First-principles data

optB88-vdW//r2SCAN+rVV10 predicts that the reaction O-[C4H12NSi]* + HfCp2Me2 → O-Hf(C5H5)2Me* + [C4H12NSi]Me (HfCp2Me2 = bis(cyclopentadienyl)dimethylhafnium) at a full inhibitor layer of bis(dimethylamino)dimethylsilane (bound by SiMe2(NMe2)2 + H* → SiC4H12N* + C2H7N; 2.1 per nm²), less one molecule per cell, on amorphous SiO2 surface bearing 4.1 OH groups per nm² (A = 1.45 nm² per cell) (remark: not checked against measurements; one patch of a glass that a learned potential made; the reference layer relaxed to a lower form; the slab has a lower form) has an energy change of reaction from isolated reactants to adsorbed products of -0.65 eV and a reaction energy from the separated reactants to the separated products of -0.36 eV.

DFT (r2SCAN) predicts that a Ga atom (bonded to 4 O; to 5 O without the defect; 2.60 Å from the defect) at an O vacancy holding one H (charge -1; as H on metal; the missing O was bonded to 1 In and 2 Ga; nearest metals Ga at 1.5 Å, Zn at 1.6 Å, Zn at 2.3 Å, Ga at 2.5 Å and Ga at 3.0 Å) in InGaZnO4 in the amorphous state (remark: not checked against measurements; a learned potential made the glass; metals trap two of the electrons, and in HSE06 such forms are almost never as stable as charge +1; without the cell's charged background, about 0.2 eV higher per unit of positive charge; with the core hole its sign may differ) has a ΔE_B(Ga 1s, initial state) with respect to the pristine-film Ga average of 0.05 eV and a Ga 1s binding energy shift without final-state effects, relative to the same atom in the absence of the defect of 0.48 eV.

harmonic transition-state theory on r2SCAN+rVV10//rev-vdW-DF2 predicts that the reaction Ru(C2H5)Cp(CO)2* → Ru(cyclo[CCHCHCHCH])(C2H5)(CO)2* + H* on Ru(0001) precovered with 7.5 H per nm² (in-plane cell area 1.59 nm²) (remark: the same calculation in rev-vdW-DF2 missed its lab check on clean surfaces' barriers; may be too fast, as any rise to the separated fragments isn't counted) has a log10 of the forward rate coefficient in s⁻¹ at 200 °C of 12.7, a log10 of the forward rate coefficient in s⁻¹ at 300 °C of 12.8, a log10 of the forward rate coefficient in s⁻¹ at 400 °C of 12.8 and a log10 of the reactive sticking coefficient at 300 °C, neglecting site blocking by the layer of 0.0.

r2SCAN ΔSCF on r2SCAN+rVV10 geometries predicts that an F atom (in C5H2F6O2; bonded to C; one of 6 alike) of reacted hexafluoroacetylacetone (enol) (inserted into a surface Si-Si bond) on Si(100)-(2×1), with one OH and one H on each dimer, and every OH on the same side of the row (coverage 0.85 per nm²) (remark: not checked against measurements; other products may be lower) has a F 1s BE shift (ref. C-bonded F in Hhfac gas, 1.34 Å from its non-H neighbor) of -2.29 eV, an initial-state part of the F 1s shift (relative to F bonded to C in gaseous Hhfac, 1.34 Å from its heavy neighbour) of -0.85 eV and a final-state (screening) part of the F 1s shift (relative to F bonded to C in gaseous Hhfac, 1.34 Å from its heavy neighbour) of -1.44 eV.

rev-vdW-DF2 gives the dissociation of adsorbed BH3 into adsorbed BH2 and H on Cl-precovered Mo(110) (8.9 Cl atoms per nm²) (in-plane cell area 1.12 nm²) (remark: not checked against measurements; the layer rearranges into a higher form than its reference, and a lower one may exist) an energy of reaction with all species adsorbed separately of -0.24 eV.

PBEsol on r2SCAN+rVV10 geometries gives a vacancy of O at the 180° domain wall on (010) in polar orthorhombic (Pca21) HfO2 (with the tetragonal pattern kept and the polar layers in register, charge 0, defect at (0.25, 0.25, 0.25) of the non-polar parent's cell, 4-fold O site, one defect per 53 Å² of wall, wall moving with oxygen staying in its cation tetrahedron) (remark: not checked against measurements) an energy barrier for the domain wall to step through the defect in the easier direction of 0.215 eV, a domain-wall step barrier through the defect, harder direction of 0.290 eV, an overall energy barrier for the domain wall to pass the defect, easier direction of 0.305 eV, a ΔE_barrier for the DW to pass the defect, overall, harder direction of 0.306 eV and a pristine-wall migration barrier for the same area of wall of 0.234 eV.

r2SCAN+rVV10 gives the reaction Hf(NMe2)4 → C8H23HfN4* + H* (by C-H scission; Hf(NMe2)4 = tetrakis(dimethylamido)hafnium) at a full inhibitor layer of aniline (bound by aniline → C6H6N* + ½ H2; 2.0 per nm²) on bare (110) face of tungsten (A = 1.48 nm² per cell) (remark: not checked against measurements) a transition-state energy relative to the separated reactants of -0.48 eV, an inhibitor-induced shift in transition-state energy (inhibited minus uninhibited surface, each at its best site) of 3.14 eV and an energy change of reaction from isolated reactants to adsorbed products of -1.46 eV.

LAK ΔSCF on r2SCAN geometries gives an O atom (neighbours Ga at 1.85 Å (which has 4 O), Ga at 1.87 Å (3 O), Zn at 1.95 Å (4 O); 1.81 Å from the defect) at an O vacancy holding one H (charge -1; as H on metal; the missing O was bonded to 2 Ga and 1 Zn; nearest metals Ga at 1.9 Å, Zn at 1.9 Å, Ga at 2.4 Å, Zn at 3.2 Å and Ga at 3.3 Å) in amorphous gallium zinc oxide with an atomic Ga:Zn ratio of 1:1 (remark: not checked against measurements; a learned potential made the glass; metals trap two of the electrons, and in HSE06 such forms are almost never as stable as charge +1; without the cell's charged background, about 0.2 eV higher per unit of positive charge) an O 1s core-level binding energy shift relative to the O average in the defect-free film of -0.36 eV.

DFT (LDA) predicts that the polar Pca2₁ phase of HfO2 with 3.12 cat.% Ca and compensating vacancies on 1.56% of O sites (Hf31CaO63 SQS (one configuration), (111) film, in-plane strain 0% biaxial, single domain, long axis labelled 1, polarization axis labelled 3 with its sense taken from the fluorite parent) (remark: not checked against measurements) has an elastic constant C44 of 91 GPa, an elastic constant C55 of 92 GPa and an elastic constant C66 of 130 GPa.

PBEsol on r2SCAN+rVV10 geometries gives anatase-type TiO2 ((001)-oriented film under 0% biaxial strain, space group I41/amd, axes of the ideal anatase cell with a ≤ b) (remark: not checked against measurements) a mean Z*_aa(Ti) of 6.56 e, a mean titanium dynamical effective charge along the b axis of 6.56 e, a site-averaged BEC of Ti along c of 5.73 e, a mean Z*_aa(O) of -3.28 e, a mean oxygen dynamical effective charge along the b axis of -3.28 e and a site-averaged BEC of O along c of -2.87 e.

rev-vdW-DF2 predicts that the band of the wag of H bonded to two Ga (one mode per cell) at the reacting site after the step H2O(g) → OH* + H* (at an adatom and the nearest rest atom (bare Ga and bare Ga)) on clean GaN(0001)-2×2 with Ga adatoms (in-plane cell area of 1.0 nm²) (remark: not checked against measurements; the product may have lower forms) has an absolute IR intensity A per cell (E-field perpendicular to the surface) of 0.0 km/mol.